First-principles data

atomic N adsorbed on Al/Cu-terminated θ-CuAl2(101); r2SCAN+rVV10//rev-vdW-DF2 (remark: the same calculation in rev-vdW-DF2 missed its lab check; the surface itself rearranges); formation energy relative to NH3(g) and H2(g) -0.30 eV
Ru(cyclo[CCHCHCHCH])Cp adsorbed on Al/Ru-terminated RuAl(110); rev-vdW-DF2 (remark: this method missed its lab check; an adsorbate's ring lies on the surface, and has nearly left its metal); energy of formation from Ru(s), CH4(g) and H2(g) 9.74 eV